DFT results

formula; system; theory; remark; percentage of sites favoring the +1 charge state energetically [%]
O vacancy capturing one H in amorphous In-Si-O (In:Si = 14:1); sample of 9 electron-trapping sites, Fermi energy at the conduction band edge; DD-PBE0; "a learned potential made the glass; not checked against measurements"; 100
hydrogen interstitial defect in a-Sn-Zn-O, Sn/Zn = 2/1; sample of 12 electron-trapping sites, Fermi energy at the conduction band edge; r2SCAN; "a learned potential made the glass; not checked against measurements"; 100